First-principles data

r2SCAN meta-GGA run on Zr₃Mg₂N₅ (Cmmm) finished: compression modulus = 220 GPa
r²SCAN+rVV10 run on K₄S₆H₂ (P1) finished: calculated band gap = 2.2 eV
r2SCAN meta-GGA run on In₂₆WLiP₂₆ (F4̄3m) finished: magnetic moment per atom = 0.0 μB per atom
r2SCAN meta-GGA run on BaPb9W10O40 (I-4) finished: ε_∞ (r2SCAN) = 4.41
r²SCAN+rVV10 run on SbB₃O₆ (P2₁2₁2₁) finished: rigidity modulus = 15 GPa, modulus of elasticity = 35 GPa
r²SCAN+U+rVV10 run on MgCu₁₄O₁₆ (P1) finished: compression modulus = 122 GPa
r²SCAN+rVV10 run on chalcopyrite BeCN2 (I-42d) finished: compression modulus = 335 GPa
r2SCAN meta-GGA run on In₃₆Au₁₇Pd (P4/mmm) finished: formation enthalpy = -0.3 eV atom⁻¹
HSE06 hybrid DFT run on WTi₇Hf₃MnO₂₄ (P1) finished: calculated band gap = 2.8 eV
r²SCAN+rVV10 run on Sn(SeO3)2 (Pa-3) finished: volumetric mass density = 4.57 g/cm^3, energy above the convex hull of competing phases = -32 meV atom⁻¹, atomization energy per atom = 4.07 eV atom⁻¹ [expt.: density = 4.534 g/cm³ (α, cubic, single crystal, calculated from X-ray cell)]
DD-r²SCANH with spin-orbit coupling run on CuYTe₂ (P3̄m1) finished: DD-r2SCANH minimum direct gap minus fundamental gap = 0.34 eV
r²SCAN+rVV10 run on Be₇HgTe₈ (R3m) finished: formation enthalpy = -0.4 eV atom⁻¹
r²SCAN+U run on NaBa8Cu3(AsO4)7(SO4) (Pm) finished: rigidity modulus = 20 GPa, modulus of elasticity = 52 GPa
r²SCAN+U run on Ni16Si7PoO32 (R3m) finished: formation enthalpy = -1.9 eV atom⁻¹
HSE06 with spin-orbit coupling where it matters, at 300 K run on Al₃AgAsPS₂ (Pmc2₁), carriers: holes finished: valence-band DOS effective mass m_d* from HSE06 = 0.97 mₑ
r²SCAN+U run on VSi₂O₆ (C2) (remark: the magnetic order is undecided) finished: largest site-resolved magnetic moment = 0.75 μ_B, μ_0M_s = 0.09 T, ferromagnetic stabilization energy relative to the lowest competing magnetic order = 0.0 meV per magnetic atom
r2SCAN meta-GGA run on Au2HfAl (Fm-3m), (110) surface finished: surface formation energy = 1.4 J/m²
r²SCAN+rVV10 run on KIr2B2 (I4/mmm) finished: cell volume per atom = 18 A^3/atom
HSE06 with spin-orbit coupling where it matters, at 300 K run on Al₃ScCaO₇ (P1̄), carriers: electrons finished: HSE06 electron DOS mass = 0.48 mₑ
r²SCAN+rVV10 run on wurtzite BP (P63mc) finished: volumetric mass density = 2.98 g/cm^3, energy above the convex hull of competing phases = 14 meV atom⁻¹, atomization energy per atom = 5.41 eV atom⁻¹ [expt.: BP (F-43m): cohesive energy = 229 kcal/mol, or 4.97 eV per atom (four-coordinate structure); BP (cubic, F-43m): density = 2.97 g/cm³ (theoretical density)]
r2SCAN meta-GGA run on Pt₇OsRu₈WSc₁₅ (R3m) finished: formation enthalpy = -0.9 eV atom⁻¹
r²SCAN+rVV10 run on CsNaBiS2 (Pc), neutral Bi vacancy, Bi-rich finished: formation energy E_f = 0.7 eV
r²SCAN+rVV10 run on TcSn₅HfCd₅Ag₁₂Te₁₂Se₁₂ (C2) finished: cell volume per atom = 30 A^3/atom
r2SCAN meta-GGA run on Os₆Th₂Ba₂NaSi₆ (I4/mmm), (001) surface plane finished: surface formation energy = 0.2 J/m²